{"compound": "Bi2Ni3", "space_group": "Ibam, #72", "method": "r2SCAN meta-GGA", "unscreened free-carrier plasma energy ħω_p [eV]": 3.06, "lowest unscreened intraband plasma energy over electric-field directions [eV]": 2.05, "lowest plasmon energy [eV]": 15.58, "plasmonic figure of merit −ε′/ε″ at 633 nm": 0.08, "opaque-surface solar absorptance α_sol [%]": 46, "daylight transmittance of a 10 nm film [%]": 32}
{"compound": "Al5ZnRh6", "space_group": "Cmmm, #65", "method": "r2SCAN meta-GGA", "unscreened free-carrier plasma energy ħω_p [eV]": 4.65, "lowest unscreened intraband plasma energy over electric-field directions [eV]": 4.55, "lowest plasmon energy [eV]": 19.67, "opaque-surface solar absorptance α_sol [%]": 47, "daylight transmittance of a 10 nm film [%]": 28, "width of the photon-energy range with hyperbolic dispersion [eV]": 0.00}
{"compound": "Y2LaC6", "space_group": "C2/m, #12", "method": "r2SCAN meta-GGA", "unscreened free-carrier plasma energy ħω_p [eV]": 6.10, "lowest unscreened intraband plasma energy over electric-field directions [eV]": 5.52, "lowest plasmon energy [eV]": 3.22, "transparency window width above the plasmon energy [eV]": 0.55, "plasmonic figure of merit −ε′/ε″ at 633 nm": 6.1, "opaque-surface solar absorptance α_sol [%]": 20}
{"compound": "Zr3Ru4Al", "space_group": "Pmmm", "method": "r2SCAN meta-GGA", "unscreened free-carrier plasma energy ħω_p [eV]": 4.35, "lowest unscreened intraband plasma energy over electric-field directions [eV]": 3.48, "lowest plasmon energy [eV]": 14.79, "opaque-surface solar absorptance α_sol [%]": 48, "daylight transmittance of a 10 nm film [%]": 22, "width of the photon-energy range with hyperbolic dispersion [eV]": 0.00}
{"compound": "Y4IrSe2S", "space_group": "Imma", "method": "r2SCAN meta-GGA", "unscreened free-carrier plasma energy ħω_p [eV]": 2.90, "lowest unscreened intraband plasma energy over electric-field directions [eV]": 2.73, "lowest plasmon energy [eV]": 15.98, "opaque-surface solar absorptance α_sol [%]": 60, "daylight transmittance of a 10 nm film [%]": 61, "width of the photon-energy range with hyperbolic dispersion [eV]": 0.00}
{"compound": "SrMgIr2Ga2", "space_group": "P-3m1", "method": "r2SCAN meta-GGA", "unscreened free-carrier plasma energy ħω_p [eV]": 4.16, "lowest unscreened intraband plasma energy over electric-field directions [eV]": 1.91, "lowest plasmon energy [eV]": 14.51, "plasmonic figure of merit −ε′/ε″ at 633 nm": 0.19, "opaque-surface solar absorptance α_sol [%]": 43, "daylight transmittance of a 10 nm film [%]": 30}
{"compound": "Pt2La3Si4", "space_group": "C2/m, #12", "method": "r2SCAN meta-GGA", "unscreened free-carrier plasma energy ħω_p [eV]": 2.74, "lowest unscreened intraband plasma energy over electric-field directions [eV]": 2.08, "lowest plasmon energy [eV]": 14.25, "opaque-surface solar absorptance α_sol [%]": 50, "daylight transmittance of a 10 nm film [%]": 37, "width of the photon-energy range with hyperbolic dispersion [eV]": 0.00}
{"compound": "Ni6In2AlSn3", "space_group": "Pmm2", "method": "r2SCAN meta-GGA", "unscreened free-carrier plasma energy ħω_p [eV]": 4.63, "lowest unscreened intraband plasma energy over electric-field directions [eV]": 3.23, "lowest plasmon energy [eV]": 13.78, "plasmonic figure of merit −ε′/ε″ at 633 nm": 0.59, "opaque-surface solar absorptance α_sol [%]": 39, "daylight transmittance of a 10 nm film [%]": 40}
{"compound": "Au3Mg2Y3", "space_group": "P63/mcm, #193", "method": "r2SCAN meta-GGA", "unscreened free-carrier plasma energy ħω_p [eV]": 2.72, "lowest unscreened intraband plasma energy over electric-field directions [eV]": 2.65, "lowest plasmon energy [eV]": 11.95, "plasmonic figure of merit −ε′/ε″ at 633 nm": 0.55, "opaque-surface solar absorptance α_sol [%]": 39, "daylight transmittance of a 10 nm film [%]": 33}
{"compound": "CuPt2Pd", "space_group": "R-3m, #166", "method": "r2SCAN meta-GGA", "unscreened free-carrier plasma energy ħω_p [eV]": 6.87, "lowest unscreened intraband plasma energy over electric-field directions [eV]": 4.88, "plasmonic figure of merit −ε′/ε″ at 633 nm": 0.84, "opaque-surface solar absorptance α_sol [%]": 25, "daylight transmittance of a 10 nm film [%]": 23, "width of the photon-energy range with hyperbolic dispersion [eV]": 0.00}
{"compound": "BiIn5Mg4", "space_group": "Pmmm, #47", "method": "r2SCAN meta-GGA", "unscreened free-carrier plasma energy ħω_p [eV]": 6.98, "lowest unscreened intraband plasma energy over electric-field directions [eV]": 6.75, "lowest plasmon energy [eV]": 11.54, "plasmonic figure of merit −ε′/ε″ at 633 nm": 1.5, "opaque-surface solar absorptance α_sol [%]": 15, "daylight transmittance of a 10 nm film [%]": 14}
{"compound": "NiPd3Sb2", "space_group": "Ibam", "method": "r2SCAN meta-GGA", "unscreened free-carrier plasma energy ħω_p [eV]": 5.09, "lowest unscreened intraband plasma energy over electric-field directions [eV]": 4.07, "lowest plasmon energy [eV]": 14.71, "plasmonic figure of merit −ε′/ε″ at 633 nm": 0.53, "opaque-surface solar absorptance α_sol [%]": 36, "daylight transmittance of a 10 nm film [%]": 37}
{"compound": "Y2IrZn", "space_group": "Fm-3m", "method": "r2SCAN meta-GGA", "unscreened free-carrier plasma energy ħω_p [eV]": 5.06, "lowest plasmon energy [eV]": 12.96, "opaque-surface solar absorptance α_sol [%]": 43, "daylight transmittance of a 10 nm film [%]": 51, "absorptive part ε2 of the interband dielectric function averaged from 800 to 2500 nm": 33}
{"compound": "Al5Pd2", "space_group": "C2/c, #15", "method": "r2SCAN meta-GGA", "unscreened free-carrier plasma energy ħω_p [eV]": 4.49, "lowest unscreened intraband plasma energy over electric-field directions [eV]": 3.91, "lowest plasmon energy [eV]": 16.67, "opaque-surface solar absorptance α_sol [%]": 40, "daylight transmittance of a 10 nm film [%]": 17, "width of the photon-energy range with hyperbolic dispersion [eV]": 0.00}
{"compound": "Au3PdY4", "space_group": "Pmm2, #25", "method": "r2SCAN meta-GGA", "unscreened free-carrier plasma energy ħω_p [eV]": 3.77, "lowest unscreened intraband plasma energy over electric-field directions [eV]": 2.90, "lowest plasmon energy [eV]": 12.20, "plasmonic figure of merit −ε′/ε″ at 633 nm": 0.63, "opaque-surface solar absorptance α_sol [%]": 38, "daylight transmittance of a 10 nm film [%]": 38}
{"compound": "Hf3TiPt2N", "space_group": "Immm", "method": "r2SCAN meta-GGA", "unscreened free-carrier plasma energy ħω_p [eV]": 2.83, "lowest unscreened intraband plasma energy over electric-field directions [eV]": 1.49, "lowest plasmon energy [eV]": 13.69, "opaque-surface solar absorptance α_sol [%]": 47, "daylight transmittance of a 10 nm film [%]": 25, "width of the photon-energy range with hyperbolic dispersion [eV]": 0.10}